Computed values

At the B3LYP-D4/C-PCM level, intermediate 2 of the SiF3-OSi(OH)3 + H2F3⁻ reaction in water (Si–O scission, cluster model of SiO2) (3 further explicit waters, etchant at 1 mol/L, associative path; at this point: adduct) shows a Si–O_LG distance (LG: leaving group) of 1.741 Å.